Calculated properties

When CrSbSe3 (Pnma) is calculated with r2SCAN, the density is 5.62 g/cm³ and the cohesive energy is 3.30 eV/atom.
When tetragonal ordered TlIn0.5Ga0.5Se2 (No. 121) is calculated with r2SCAN+rVV10, the density is 7.02 g/cm³, the energy above competing phases is 1 meV/atom and the cohesive energy is 3.32 eV/atom.
We ran r2SCAN on orthorhombic AgCuS (No. 63) and found that its density is 6.14 g/cm³, its energy above competing phases is 12 meV/atom and its cohesive energy is 3.42 eV/atom. As measured, AgCuS (Cmcm) has a density of 6.194 g/cm³ (stromeyerite, X-ray density).
We ran r2SCAN on tetragonal Hf2Pd3 (No. 139) and found that its density is 12.92 g/cm³, its cohesive energy is 5.78 eV/atom and its states at Fermi level is 0.458 per eV per atom.
When RaCu2Si2 (I4/mmm) is calculated with r2SCAN, the density is 6.33 g/cm³, the cohesive energy is 3.87 eV/atom and the states at Fermi level is 0.461 per eV per atom.
We ran r2SCAN on trigonal TlCoTi2O6 (No. 162) and found that its density is 5.17 g/cm³, its energy above competing phases is 70 meV/atom and its cohesive energy is 5.71 eV/atom.
We ran r2SCAN+rVV10 on trigonal Ba2RhIrN2 (No. 164) and found that its density is 6.46 g/cm³, its energy above competing phases is 13 meV/atom and its cohesive energy is 5.20 eV/atom.
We ran r2SCAN on monoclinic Ca7La2Os (No. 11) and found that its density is 3.04 g/cm³, its energy above competing phases is 31 meV/atom and its cohesive energy is 3.08 eV/atom.
When MgBe2N2 (P-3m1) is calculated with r2SCAN+rVV10, the density is 3.10 g/cm³, the energy above competing phases is -99 meV/atom and the cohesive energy is 5.10 eV/atom.
We ran r2SCAN on orthorhombic CsGeBr3 (No. 38) and found that its density is 4.12 g/cm³, its energy above competing phases is 6 meV/atom and its cohesive energy is 2.95 eV/atom.
We ran PBE on orthorhombic K2PtAs2 (No. 63) and found that its density is 4.82 g/cm³ and its cohesive energy is 3.15 eV/atom.
We ran r2SCAN on tetragonal LiCa2Si2 (No. 127) and found that its density is 2.01 g/cm³, its energy above competing phases is 88 meV/atom, its cohesive energy is 3.45 eV/atom and its states at Fermi level is 0.29 per eV per atom.
When NbSeBr (R3m) is calculated with r2SCAN, the density is 5.72 g/cm³, the energy above competing phases is 4 meV/atom and the cohesive energy is 4.53 eV/atom.
We ran r2SCAN on tetragonal HgCoSe2 (No. 122) and found that its density is 6.98 g/cm³, its energy above competing phases is 0 meV/atom and its cohesive energy is 2.85 eV/atom.
We ran r2SCAN on cubic Zr4Ir4Sn3 (No. 215) and found that its density is 9.86 g/cm³, its energy above competing phases is 293 meV/atom, its cohesive energy is 6.11 eV/atom and its states at Fermi level is 1.32 per eV per atom.
We ran LAK on open-framework Si (Si24) and found that its density is 2.13 g/cm³ and its energy above competing phases is 123 meV/atom. Measurements on it find a density of 2.163 g/cm³ (Si24).